Computed values

[r2SCAN+U] Ca2Mn9O13 in P-1, triclinic: average Ca Bader charge = 1.57 e, average Mn Bader charge = 1.62 e, average O Bader charge = -1.36 e
[r2SCAN] CaPdIn in P-62m, hexagonal: average Ca Bader charge = 1.37 e, average Pd Bader charge = -1.27 e, average In Bader charge = -0.11 e
[r2SCAN] LaTaGe3 in P63/mmc: average La Bader charge = 1.55 e, average Ta Bader charge = 0.88 e, average Ge Bader charge = -0.81 e
[r2SCAN+rVV10] Tl3BSeS2 in P21/m, monoclinic: average Tl Bader charge = 0.57 e, average B Bader charge = 1.48 e, average Se Bader charge = -0.84 e, average S Bader charge = -1.18 e
[r2SCAN] Ta2BeP in P21/m, monoclinic: average Ta Bader charge = 0.83 e, average Be Bader charge = 0.67 e, average P Bader charge = -2.33 e
[r2SCAN] Rh4PtZn2Ga in P4/mmm, tetragonal: average Rh Bader charge = -0.32 e, average Pt Bader charge = -0.41 e, average Zn Bader charge = 0.52 e, average Ga Bader charge = 0.67 e
[r2SCAN+rVV10] C7H5O2I in P21: average C Bader charge = 0.19 e, average H Bader charge = 0.21 e, average O Bader charge = -1.21 e, average I Bader charge = 0.09 e
[r2SCAN] CaPtGa in Pnma: average Ca Bader charge = 1.39 e, average Pt Bader charge = -1.61 e, average Ga Bader charge = 0.22 e
[r2SCAN] LiAcVN3 in Cmcm, orthorhombic: average Li Bader charge = 0.87 e, average Ac Bader charge = 2.05 e, average V Bader charge = 1.93 e, average N Bader charge = -1.61 e
[r2SCAN] NbV2Mn3 in P4/mmm: average Nb Bader charge = 0.35 e, average V Bader charge = 0.56 e, average Mn Bader charge = -0.49 e
[r2SCAN] Cs2CaV2O7 in P21/c, monoclinic: average Cs Bader charge = 0.87 e, average Ca Bader charge = 1.66 e, average V Bader charge = 2.24 e, average O Bader charge = -1.12 e
[r2SCAN+U] Li2Mn2CrO6 in P21: average Li Bader charge = 0.91 e, average Mn Bader charge = 1.87 e, average Cr Bader charge = 1.85 e, average O Bader charge = -1.24 e